{"formula": "neutral La atom interacting with a neutral Pb atom in vacuum", "case": "stationary Pb atom bombarded by La at the stated lab energy, classical treatment, repulsive wall only, lowest state found", "xc": "scalar-relativistic r2SCAN", "remark": "not checked against measurements", "nuclear stopping cross section at 167 eV [eV Å²]": 519, "nuclear stopping cross section at 501 eV [eV Å²]": 989, "nuclear stopping cross section at 1670 eV [eV Å²]": 1900, "nuclear stopping cross section at 5011 eV [eV Å²]": 3190}